DFT results

According to DFT (PBEsol), TaHfV2N4 [Pmm2] has a ρ(300 K) of 36.0 uOhm cm. At the DFT (PBEsol) level, Zr3Au2Cd intermetallic [P4/mmm, No. 123] shows a ρ(300 K) of 23.6 uOhm cm.